First-principles data

ordered MnHgSe0.5Te1.5 (P3m1) by r2SCAN (remark: not the ground state) → density of states within about 0.2 eV of the Fermi level 0.040 states/eV per atom, spin polarisation near the Fermi level 59.76 %, largest spin moment on one atom 4.598 μB